Q: What does r²SCAN give for YScTaNbO8 (space group P2)?
A: The atomic volume is 12 Å³ per atom.